Calculated properties

* AgAlGeO4 in I-4: r2SCAN (remark: without LO-TO splitting) top optical phonon 884 cm-1